Relaxed structures from a DFT study of OH on Se's site in free-standing monolayer WSe2 (2H) under 2% biaxial compression

They can include metastable forms and reference structures, such as a clean host or a free molecule. Learned potentials proposed many of the starting structures, and made any amorphous part.

A slab (HOSe71W36, net moment 1 μB), relaxed in rev-vdW-DF2:
109
Lattice="19.4298 0 0 -9.7149 16.8267 0 0 0 19" pbc="T T F"
Se 0 1.869 7.475
Se 3.241 1.885 7.627
Se 16.189 1.884 7.627
Se -1.633 4.669 7.627
Se 1.634 4.669 7.627
Se -8.107 15.882 7.627
Se 8.107 15.882 7.627
Se 6.478 1.876 7.677
Se 9.715 1.874 7.69
Se 12.953 1.876 7.677
Se 4.868 4.68 7.671
Se 8.099 4.677 7.693
Se 11.332 4.677 7.693
Se 14.562 4.68 7.671
Se -3.244 7.476 7.677
Se 0 7.483 7.659
Se 3.245 7.476 7.677
Se 6.481 7.479 7.693
Se 9.715 7.478 7.698
Se 12.949 7.479 7.693
Se -4.861 10.281 7.69
Se -1.621 10.283 7.683
Se 1.622 10.283 7.683
Se 4.861 10.281 7.69
Se 8.098 10.279 7.693
Se 11.332 10.279 7.693
Se -6.482 13.083 7.677
Se -3.239 13.085 7.683
Se 0 13.087 7.682
Se 3.239 13.085 7.683
Se 6.482 13.083 7.678
Se 9.715 13.075 7.671
Se -4.854 15.89 7.659
Se -1.617 15.894 7.683
Se 1.618 15.894 7.683
Se 4.854 15.89 7.659
W 3.219 0.011 9.335
W 16.212 0.011 9.335
W 0 0.088 9.275
W -1.542 2.76 9.275
W 1.542 2.76 9.275
W 0 5.586 9.335
W 6.465 0.004 9.378
W 9.715 0.002 9.391
W 12.965 0.003 9.379
W 4.841 2.811 9.368
W 8.09 2.804 9.395
W 11.34 2.804 9.395
W 14.59 2.81 9.368
W 3.236 5.591 9.368
W 6.474 5.607 9.395
W 9.715 5.61 9.404
W 12.957 5.607 9.395
W 16.195 5.59 9.368
W -4.855 8.408 9.395
W -1.616 8.402 9.378
W 1.617 8.402 9.378
W 4.855 8.408 9.395
W 8.097 8.413 9.404
W 11.333 8.413 9.404
W -6.479 11.222 9.395
W -3.24 11.217 9.391
W 0 11.217 9.388
W 3.24 11.217 9.391
W 6.48 11.222 9.395
W 9.715 11.221 9.395
W -4.866 14.03 9.378
W -1.62 14.023 9.388
W 1.62 14.022 9.388
W 4.866 14.03 9.379
W 8.11 14.034 9.368
W 11.32 14.034 9.368
O 0 1.869 10.523
Se 3.151 1.874 11.038
Se 16.279 1.874 11.038
Se -1.578 4.597 11.038
Se 1.579 4.597 11.038
Se -8.142 15.965 11.038
Se 8.143 15.965 11.038
Se 6.449 1.87 11.086
Se 9.715 1.869 11.099
Se 12.981 1.87 11.086
Se 4.841 4.664 11.088
Se 8.089 4.671 11.105
Se 11.341 4.671 11.105
Se 14.589 4.664 11.088
Se 0 7.44 11.068
Se -3.225 7.454 11.086
Se 3.225 7.454 11.086
Se 6.471 7.474 11.105
Se 9.715 7.478 11.112
Se 12.959 7.474 11.105
Se -4.856 10.283 11.099
Se -1.618 10.272 11.09
Se 1.618 10.272 11.09
Se 4.857 10.283 11.099
Se 8.097 10.29 11.105
Se 11.333 10.29 11.105
Se -6.491 13.111 11.086
Se -3.247 13.094 11.09
Se 0 13.087 11.095
Se 3.248 13.094 11.09
Se 6.492 13.111 11.086
Se 9.715 13.106 11.088
Se -4.891 15.911 11.068
Se -1.629 15.896 11.09
Se 1.63 15.896 11.09
Se 4.891 15.911 11.069
H -0.002 1.87 11.525

A slab (HOSe71W36, charge -1), relaxed in rev-vdW-DF2:
109
Lattice="19.4298 0 0 -9.7149 16.8267 0 0 0 19" pbc="T T F"
Se 0.001 1.87 7.328
Se 3.224 1.898 7.626
Se 16.207 1.898 7.626
Se -1.635 4.648 7.626
Se 1.636 4.647 7.626
Se 0.001 7.477 7.637
Se -8.127 15.891 7.626
Se -4.859 15.893 7.637
Se 4.86 15.893 7.637
Se 8.128 15.891 7.626
Se 6.475 1.876 7.657
Se 9.715 1.876 7.677
Se 12.956 1.876 7.657
Se 4.874 4.683 7.653
Se 8.099 4.678 7.68
Se 11.331 4.678 7.68
Se 14.557 4.683 7.653
Se -3.241 7.474 7.657
Se 3.242 7.474 7.657
Se 6.482 7.48 7.68
Se 9.715 7.479 7.687
Se 12.949 7.48 7.68
Se -4.862 10.28 7.677
Se -1.621 10.281 7.667
Se 1.622 10.281 7.667
Se 4.863 10.28 7.677
Se 8.098 10.279 7.68
Se 11.333 10.279 7.68
Se -6.482 13.087 7.657
Se -3.241 13.086 7.667
Se 0 13.088 7.665
Se 3.242 13.086 7.667
Se 6.483 13.087 7.657
Se 9.715 13.07 7.653
Se -1.619 15.895 7.667
Se 1.62 15.895 7.667
W 0.001 0.201 9.247
W -1.444 2.704 9.247
W 1.445 2.704 9.247
W 3.221 0.011 9.315
W 16.21 0.011 9.315
W 0.001 5.589 9.315
W 6.46 0.004 9.361
W 9.715 0.002 9.374
W 12.97 0.004 9.361
W 4.854 2.824 9.352
W 8.086 2.801 9.38
W 11.345 2.801 9.38
W 14.577 2.823 9.352
W 3.253 5.596 9.352
W 6.475 5.608 9.381
W 9.715 5.609 9.391
W 12.956 5.608 9.381
W 16.178 5.596 9.352
W -4.849 8.406 9.38
W -1.613 8.397 9.361
W 1.614 8.397 9.361
W 4.85 8.406 9.38
W 8.096 8.414 9.391
W 11.335 8.414 9.391
W -6.478 11.228 9.38
W -3.24 11.217 9.374
W 0 11.217 9.37
W 3.241 11.217 9.374
W 6.479 11.229 9.38
W 9.715 11.221 9.381
W -4.868 14.035 9.361
W -1.62 14.023 9.37
W 1.621 14.023 9.37
W 4.869 14.035 9.361
W 8.114 14.017 9.352
W 11.316 14.017 9.352
O 0 1.87 10.661
Se 3.134 1.883 11.004
Se 16.297 1.883 11.004
Se -1.577 4.577 11.004
Se 1.578 4.577 11.004
Se -8.159 15.977 11.004
Se 8.16 15.977 11.004
Se 6.445 1.868 11.074
Se 9.715 1.869 11.082
Se 12.986 1.868 11.074
Se 4.844 4.667 11.076
Se 8.09 4.67 11.091
Se 11.341 4.67 11.091
Se 14.586 4.667 11.076
Se 0 7.431 11.052
Se -3.219 7.452 11.074
Se 3.221 7.452 11.074
Se 6.47 7.475 11.091
Se 9.715 7.479 11.097
Se 12.961 7.475 11.091
Se -4.856 10.284 11.082
Se -1.616 10.269 11.071
Se 1.617 10.269 11.071
Se 4.857 10.284 11.082
Se 8.096 10.291 11.091
Se 11.335 10.291 11.091
Se -6.49 13.117 11.074
Se -3.249 13.097 11.071
Se 0 13.088 11.076
Se 3.25 13.097 11.071
Se 6.492 13.117 11.074
Se 9.715 13.104 11.076
Se -4.898 15.916 11.052
Se -1.632 15.897 11.071
Se 1.633 15.897 11.071
Se 4.899 15.916 11.052
H 0 1.87 11.672
